{"compound": "orthorhombic Ag₂In", "space_group": "Pnma, #62", "system": "neutral In-on-Ag antisite (InAg) (site 1 of 2), Ag-rich case, periodic cell with 24 atoms", "method": "DFT-HSE06", "remark": "doubtful: it includes the strain energy of another functional's geometry", "formation energy [eV]": 0.72}